## silver gallium sulfide (Pmc21)
r²SCAN results
crystallographic density Dx: 4.66 g cm⁻³
energy above the lowest-energy combination of other phases: 17 meV atom⁻¹
cohesive energy: 3.52 eV per atom
measured: AgGaS2 (chalcopyrite, I-42d): density = 4.72 g/cm³ (X-ray)